Calculated properties

According to ωB97M-V//ωB97X-D3(BJ), gaseous InI2 (name: indium diiodide) has a I 5p share of the orbital emptied by vertical ionization of 45 %, a In 5s share of the orbital emptied by vertical ionization of 33 %, a In 5p share of the orbital emptied by vertical ionization of 17 %, a share of the orbital emptied by vertical ionization that lies outside the free atoms' occupied shells of 5 % and a root-mean-square radius of the orbital emptied by vertical ionization of 2.4 Å.
At the ωB97M-V//ωB97X-D3(BJ) level, gaseous AgI (name: silver monoiodide) shows a I 5p share of the orbital emptied by vertical ionization of 97 % and a root-mean-square radius of the orbital emptied by vertical ionization of 1.6 Å.
At the ωB97M-V//ωB97X-D3(BJ) level, gaseous FeI3 (name: iron triiodide) shows a I 5p share of the orbital emptied by vertical ionization of 100 % and a root-mean-square radius of the orbital emptied by vertical ionization of 2.8 Å.
At the ωB97M-V//ωB97X-D3(BJ) level, gaseous InMe2I (name: iododimethylindium) shows a I 5p share of the orbital emptied by vertical ionization of 85 %, a C 2p share of the orbital emptied by vertical ionization of 12 % and a root-mean-square radius of the orbital emptied by vertical ionization of 2.0 Å.
At the ωB97M-V//ωB97X-D3(BJ) level, gaseous SnCl3I (name: trichloroiodotin) shows a I 5p share of the orbital emptied by vertical ionization of 94 %, a Cl 3p share of the orbital emptied by vertical ionization of 5 % and a root-mean-square radius of the orbital emptied by vertical ionization of 1.6 Å.
At the ωB97M-V//ωB97X-D3(BJ) level, gaseous SiHF2I (name: difluoroiodosilane) shows a I 5p share of the orbital emptied by vertical ionization of 94 % and a root-mean-square radius of the orbital emptied by vertical ionization of 1.5 Å.
At the ωB97M-V//ωB97X-D3(BJ) level, gaseous RuI2(CO) (name: carbonyldiiodoruthenium) shows a I 5p share of the orbital emptied by vertical ionization of 67 %, a Ru 4d share of the orbital emptied by vertical ionization of 29 % and a root-mean-square radius of the orbital emptied by vertical ionization of 2.5 Å.
At the ωB97M-V//ωB97X-D3(BJ) level, gaseous NiHI (name: hydridoiodonickel) shows a I 5p share of the orbital emptied by vertical ionization of 96 % and a root-mean-square radius of the orbital emptied by vertical ionization of 1.5 Å.
At the ωB97M-V//ωB97X-D3(BJ) level, gaseous PbI3 (name: lead triiodide) shows a I 5p share of the orbital emptied by vertical ionization of 65 %, a Pb 6s share of the orbital emptied by vertical ionization of 18 %, a Pb 6p share of the orbital emptied by vertical ionization of 15 % and a root-mean-square radius of the orbital emptied by vertical ionization of 2.7 Å.
According to ωB97M-V//ωB97X-D3(BJ), gaseous NI3 (name: nitrogen triiodide) has a I 5p share of the orbital emptied by vertical ionization of 58 %, a N 2p share of the orbital emptied by vertical ionization of 36 %, a N 2s share of the orbital emptied by vertical ionization of 5 % and a root-mean-square radius of the orbital emptied by vertical ionization of 2.1 Å.
According to ωB97M-V//ωB97X-D3(BJ), gaseous InBr2I (name: dibromoiodoindium) has a I 5p share of the orbital emptied by vertical ionization of 92 %, a Br 4p share of the orbital emptied by vertical ionization of 6 % and a root-mean-square radius of the orbital emptied by vertical ionization of 1.7 Å.
At the ωB97M-V//ωB97X-D3(BJ) level, gaseous SnFI3 (name: fluorotriiodotin) shows a I 5p share of the orbital emptied by vertical ionization of 99 % and a root-mean-square radius of the orbital emptied by vertical ionization of 2.1 Å.
At the ωB97M-V//ωB97X-D3(BJ) level, gaseous SnFI2 (name: fluorodiiodotin) shows a I 5p share of the orbital emptied by vertical ionization of 44 %, a Sn 5p share of the orbital emptied by vertical ionization of 24 %, a Sn 5s share of the orbital emptied by vertical ionization of 23 %, a F 2p share of the orbital emptied by vertical ionization of 5 % and a root-mean-square radius of the orbital emptied by vertical ionization of 2.4 Å.
According to ωB97M-V//ωB97X-D3(BJ), gaseous InI3 (name: indium triiodide) has a I 5p share of the orbital emptied by vertical ionization of 99 % and a root-mean-square radius of the orbital emptied by vertical ionization of 2.0 Å.
At the ωB97M-V//ωB97X-D3(BJ) level, gaseous SnI2 (name: tin diiodide) shows a I 5p share of the orbital emptied by vertical ionization of 62 %, a Sn 5s share of the orbital emptied by vertical ionization of 18 %, a Sn 5p share of the orbital emptied by vertical ionization of 18 % and a root-mean-square radius of the orbital emptied by vertical ionization of 2.5 Å.
According to ωB97M-V//ωB97X-D3(BJ), gaseous SnH2I2 (name: dihydridodiiodotin) has a I 5p share of the orbital emptied by vertical ionization of 99 % and a root-mean-square radius of the orbital emptied by vertical ionization of 2.6 Å.